DFT results

Calculations on the band of the Si-O stretch of O bonded to Ru and Si (the lower in wavenumber of 2 such; one mode per cell) at the reacting site after the step O-H* + O-Ru(EtCp)* → (O)2Ru* + EtCpH (earlier: Ru(EtCp)(dmpd) binds at O-H and loses dmpd as Hdmpd; dmpd = 2,4-dimethylpentadienyl) on amorphous SiO2 surface with 4.1 OH groups per nm² (1.5 nm² cell) with rev-vdW-DF2 (remark: such values missed their lab check in r2SCAN+rVV10; one small patch, and a learned potential made the glass; the product may have lower forms) yield a harmonic frequency of 907 cm⁻¹.